CuAlP2S6 in R3; the RPA on parting layers (on PBEsol's orbitals, with r²SCAN+D4's spacing and relaxation); ACFDT-RPA exfoliation energy E_exf: 15.9 meV Å⁻²
NiPtSi2(210) surface in P21/m, No. 11, nonmagnetic calculation; r²SCAN; E_surf: 1.6 J m-2
Ca2ZrO4 in Pbca, No. 61; r²SCAN; compression modulus: 131 GPa
Hf15CdSi16 in Cm, No. 8; r²SCAN; ΔEf: -0.7 eV atom⁻¹